Within r²SCAN, La2 O6 Ru1 V1 (space group P2$_{1}$/c) is found to have a shear modulus of 62 GPa and a Young's modulus of 168 GPa.
Within r²SCAN, Y2Ir6Si (space group Fm-3m) is found to have a shear modulus of 63 GPa and a Young's modulus of 173 GPa.
Within r²SCAN+rVV10, C2 Ti1 V1 (space group R$\bar{3}$m) is found to have a shear modulus of 220 GPa and a Young's modulus of 530 GPa.
Within r²SCAN+rVV10, Gd2 O8 Rb4 Sr1 Th1 (space group C2/m) is found to have a shear modulus of 44 GPa and a Young's modulus of 111 GPa.